compound; symmetry; system; method; result
2H-aluminium nitride; -; titanium–calcium complex (Ti(Al)–Ca(Al)), charge +1, spin 1/2, about C1 symmetry, nucleus: Al with 4 N at 1.85 to 1.90 Å, 1.9 Å from the atom with the most spin, the lower in isotropic coupling's size of 2 such; DD-PBE0 on HSE06 geometries; "quadrupole coupling eQVzz/h of ²⁷Al 6.10 MHz; net spin on the atom (in its Voronoi cell) -0.004 electrons"
alpha-Al2O3; R-3c; La on Al's site next to a vacancy of O, charge -1, spin 1/2, about C1 symmetry, nucleus: Al with 5 O at 1.87 to 2.06 Å, 2.96 Å from the atom with the most spin; HSE06; "quadrupole coupling eQVzz/h of ²⁷Al -9.32 MHz; field-gradient asymmetry η 0.16; net spin on the atom (in its Voronoi cell) 0.009 electrons; net s spin on the atom (in its PAW sphere) -0.005 electrons; net p spin on the atom (in its PAW sphere) -0.003 electrons; net d spin on the atom (in its PAW sphere) 0.002 electrons"